Computed values

β-Si₃N₄, interstitial Ta (Taᵢ), charge -2, spin 1/2, about C1 symmetry, nucleus: N with 3 Si at 1.70 to 1.82 Å, 3.25 Å from the atom with the most spin by PBEsol on HSE06 geometries (remark: a lower, rearranged state exists) => isotropic ¹⁴N hyperfine coupling a 5.50 MHz, axial ¹⁴N hyperfine coupling b (A∥ = a + 2b) 0.82 MHz, quadrupole coupling eQVzz/h of ¹⁴N -1.90 MHz, net spin on the atom (in its Voronoi cell) 0.028 electrons
sinoite (Si₂N₂O), substitutional Zn impurity at the Si site (ZnSi), charge -1, spin 1/2, about C1 symmetry, nucleus: N with 2 Si at 1.73 Å and 1 Zn at 2.03 Å, with the most spin by HSE => isotropic ¹⁴N hyperfine coupling a 25.3 MHz, axial ¹⁴N hyperfine coupling b (A∥ = a + 2b) 37.0 MHz, quadrupole coupling eQVzz/h of ¹⁴N 4.92 MHz, field-gradient asymmetry η 0.47, net spin on the atom (in its Voronoi cell) 0.788 electrons, net s spin on the atom (in its PAW sphere) 0.019 electrons
wurtzite GaN (P6₃mc), vacancy–P complex (VN–PN), charge 0, spin 1/2, about Cs symmetry, nucleus: N with 4 Ga at 1.93 to 1.97 Å, 4.69 Å from the atom with the most spin by r2SCAN on HSE06 geometries (remark: in a test radical the isotropic part was over 25% off the all-electron value) => isotropic ¹⁴N hyperfine coupling a 31.5 MHz, axial ¹⁴N hyperfine coupling b (A∥ = a + 2b) 3.79 MHz
wurtzite AlN, interstitial O (Oᵢ), charge -1, spin 1/2, about Cs symmetry, nucleus: N with 4 Al at 1.84 to 1.96 Å, 2.41 Å from the atom with the most spin by HSE (remark: this charge is never the stable one) => isotropic ¹⁴N hyperfine coupling a 24.3 MHz, axial ¹⁴N hyperfine coupling b (A∥ = a + 2b) 5.72 MHz, quadrupole coupling eQVzz/h of ¹⁴N 0.49 MHz, field-gradient asymmetry η 0.46, net spin on the atom (in its Voronoi cell) 0.108 electrons, net s spin on the atom (in its PAW sphere) 0.009 electrons